DFT results

[r2SCAN] Cd3 Mn1 O4 (space group P4/mmm) (remark: doubtful: it includes the strain energy of another functional's geometry): ΔE_f = -1.38 eV per atom